AlBN2 (space group Amm2)
functional: r²SCAN+rVV10
remark: doubtful: the cell and its end members may not have kept one structure
energy of mixing from BN and AlN in the P-6m2 structure: 211.6 meV/atom